Calculations on PtV4 in R-3m with PBEsol+DMFT yield a max. long-lived d moment (PM state) of 0.286 Bohr magnetons, a highest instantaneous on-site magnetic moment of the d electrons of 1.911 Bohr magnetons and a quasi-particle mass in units of the bare band mass of 1.304.

With PBEsol+DMFT, we obtain for Co3NbSi4 in R3 a max. long-lived d moment (PM state) of 0.181 Bohr magnetons, a highest instantaneous on-site magnetic moment of the d electrons of 1.724 Bohr magnetons and a quasi-particle mass in units of the bare band mass of 1.305.

With PBEsol+DMFT, we obtain for Ru5CoTa2 in I4/mmm a max. long-lived d moment (PM state) of 0.357 Bohr magnetons, a highest instantaneous on-site magnetic moment of the d electrons of 1.541 Bohr magnetons and a quasi-particle mass in units of the bare band mass of 1.281.

With PBEsol+DMFT, we obtain for half-Heusler IrTiAs (-1% (001) biaxial strain) a max. long-lived d moment (PM state) of 0.034 Bohr magnetons and a highest instantaneous on-site magnetic moment of the d electrons of 1.540 Bohr magnetons.

Calculations on Ru5NiCo2 in I4/mmm with PBEsol+DMFT yield a max. long-lived d moment (PM state) of 0.495 Bohr magnetons, a highest instantaneous on-site magnetic moment of the d electrons of 1.595 Bohr magnetons and a quasi-particle mass in units of the bare band mass of 1.514.

Calculations on Ti3Sc in Cmcm with PBEsol+DMFT yield a max. long-lived d moment (PM state) of 0.147 Bohr magnetons, a highest instantaneous on-site magnetic moment of the d electrons of 1.691 Bohr magnetons and a quasi-particle mass in units of the bare band mass of 1.190.

Calculations on B2 NiMn in Pm-3m (+3% uniaxial strain along [111]) with PBEsol+DMFT yield a max. long-lived d moment (PM state) of 3.674 Bohr magnetons and a highest instantaneous on-site magnetic moment of the d electrons of 3.799 Bohr magnetons.

With PBEsol+DMFT, we obtain for TiYGe in P4/nmm a max. long-lived d moment (PM state) of 0.345 Bohr magnetons, a highest instantaneous on-site magnetic moment of the d electrons of 1.666 Bohr magnetons and a quasi-particle mass in units of the bare band mass of 1.242.

With PBEsol+DMFT, we obtain for SnRh3 in Pm-3m a max. long-lived d moment (PM state) of 0.096 Bohr magnetons, a highest instantaneous on-site magnetic moment of the d electrons of 1.231 Bohr magnetons and a quasi-particle mass in units of the bare band mass of 1.183.

Calculations on RuCaO4 in I4_1/a with PBEsol+DMFT yield a max. long-lived d moment (PM state) of 1.244 Bohr magnetons and a highest instantaneous on-site magnetic moment of the d electrons of 1.934 Bohr magnetons.

Calculations on ZnPt3V2 in P4/mmm (+1.5% strain applied along the [001] axis) with PBEsol+DMFT yield a max. long-lived d moment (PM state) of 0.389 Bohr magnetons, a highest instantaneous on-site magnetic moment of the d electrons of 1.952 Bohr magnetons and a quasi-particle mass in units of the bare band mass of 1.362.

With PBEsol+DMFT, we obtain for Fe6SiGe2 in P-62m a max. long-lived d moment (PM state) of 1.688 Bohr magnetons, a highest instantaneous on-site magnetic moment of the d electrons of 2.238 Bohr magnetons and a quasi-particle mass in units of the bare band mass of 3.487.